Computed values

WC predicts that neutral V_Ge (site 2 of 2) in Si₄Ge₃C (P4̄2m, tetragonal) (-3% biaxial strain in the (001) plane, 32-atom supercell) has an electronic density of states near the Fermi level (within about 0.4 eV) of 0.249 states/eV per atom.
DFT (PBE) predicts that S_N in NbHfCN (P3m1, trigonal) (on 1 of 9 sublattice sites) has an electronic density of states near the Fermi level (within about 0.4 eV) of 0.223 states/eV per atom.